First-principles data

Task: estimate the r2SCAN+rVV10 result for the (1 0 1) surface plane of ordered K₀.₅Li₀.₅C (Pnma).
Answer: surface energy γ 0.51 J/m²

Q: What does r2SCAN meta-GGA give for HfMnFe₂Co₄ (P4/mmm)?
A: The theoretical Eg is 0.00 eV.

Q: What does r2SCAN meta-GGA give for sodalite-type Mg₄P₆N₁₂S?
A: The ΔHf is -1.02 eV/atom.

Q: What does r2SCAN meta-GGA give for the (1 0 0) surface plane of ZnBe₂O₃ (Imm2)?
A: The ionization energy is 6.73 eV.